Calculated properties

crystal & case & method & remark & grafting energy per additional molecule between grafting densities of 3.25 and 3.79 nm⁻² (negative = favourable) [eV] & grafting energy per additional molecule between grafting densities of 3.79 and 4.55 nm⁻² (negative = favourable) [eV] \\
\hline
clean MgO(100) surface & ordered monolayer of the thiol C4H10S (R-SH → RS* + H*, R = butyl, H* on a surface anion) & BEEF-vdW on rev-vdW-DF2 geometries & not checked against measurements; a small difference, which magnifies errors; at one density or more, protons moved, so the layer isn't quite the equation's product & -1.0 & -0.6 \\